amorphous GaZnO_x (Ga/Zn = 5/1), Ga atom (bonded to 3 O and 1 H; to 4 O without the defect; 1.74 Å from the defect) at an O vacancy holding one H (charge +1; as H on metal; the missing O was bonded to 2 Ga and 1 Zn; nearest metals Ga at 2.0 Å, Ga at 2.0 Å, Zn at 2.6 Å, Ga at 3.1 Å and Ga at 3.3 Å) by HSE06 on r2SCAN geometries (remark: such values missed their lab check; a learned potential made the glass) → quadrupole interaction constant C_Q of the ⁷¹Ga nucleus 27.4 MHz
amorphous GaZnO_x (Ga/Zn = 2/1), Ga atom (bonded to 4 O; to 5 O without the defect; 3.43 Å from the defect) at interstitial H (charge +1; as a hydroxyl; nearest metals Ga at 2.5 Å, Ga at 2.6 Å, Ga at 2.7 Å, Zn at 2.9 Å and Ga at 2.9 Å) by HSE06 on r2SCAN geometries (remark: such values missed their lab check; a learned potential made the glass; includes a lasting rearrangement of the glass) → quadrupole interaction constant C_Q of the ⁷¹Ga nucleus 10.4 MHz
amorphous InGaZnO_x (In/Ga/Zn molar ratio 1/4/1), Ga atom (bonded to 4 O; to 5 O without the defect; 3.84 Å from the defect) at interstitial H (charge -1; as a hydroxyl; nearest metals Zn at 2.4 Å, Ga at 2.5 Å, In at 2.6 Å, Zn at 2.7 Å and Zn at 2.7 Å) by LAK on r2SCAN geometries (remark: such values missed their lab check; a learned potential made the glass; it may ionize in a larger cell; metals trap two of the electrons, and in HSE06 such forms are almost never as stable as charge +1) → quadrupole interaction constant C_Q of the ⁷¹Ga nucleus 21.9 MHz
amorphous GaZnO_x (Ga/Zn = 1/5), Ga atom (bonded to 4 O at 1.81 to 1.87 Å) (the 3rd highest in coupling of 3 such), defect-free, melt-quenched sample 6 by HSE06 on r2SCAN geometries (remark: such values missed their lab check; a learned potential made the glass) → quadrupole interaction constant C_Q of the ⁷¹Ga nucleus -15.9 MHz